Calculated properties

DFT-r2SCAN gives TaMoO (space group C2) a volume of 14 Å³ per atom. DFT-r2SCAN predicts that Mg3Ru2In5 (space group P4/mmm) (remark: the magnetic order is undecided) has a net moment of 0.1 μB per atom. r2SCAN+rVV10 predicts that Ru3As2 (space group C2/m) has a density of 10.34 g/cm³, an energy above competing phases of 142 meV/atom, a cohesive energy of 5.38 eV/atom and a states at Fermi level of 0.72 per eV per atom. DFT-r2SCAN gives CaLa2Te4 (space group I-42d) a net moment of 0.0 μB per atom. DFT-r2SCAN predicts that Na2Fe2Ru2O9 (space group P-3c1) has a density of 5.21 g/cm³, an energy above competing phases of 104 meV/atom and a cohesive energy of 4.71 eV/atom. DFT-r2SCAN predicts that Zn3AlCrN4 (space group P1) has an energy of formation of -0.5 eV per atom. DFT-r2SCAN predicts that a (22-1)-oriented surface of Na2OsVO6 (space group C2/m) has an ionization potential of 5.2 eV. DFT-r2SCAN gives Ag2SiO5 (space group P-1) a density of 4.71 g/cm³, an energy above competing phases of 51 meV/atom, a cohesive energy of 4.24 eV/atom and a states at Fermi level of 0.16 per eV per atom. DFT-r2SCAN predicts that MnRu3Si6 (space group P-4c2) has a volume of 14 Å³ per atom. DFT-r2SCAN gives Cu6WO6F6 (space group R-3) an energy of formation of -1.5 eV per atom. DFT-r2SCAN predicts that Ba3ZnP3 (space group Cmce) (spin-unpolarized) has a density of 4.42 g/cm³, a cohesive energy of 3.59 eV/atom and a states at Fermi level of 0.922 per eV per atom. r2SCAN+rVV10 gives AlSnN (space group Pmn2_1) a volume of 16 Å³ per atom.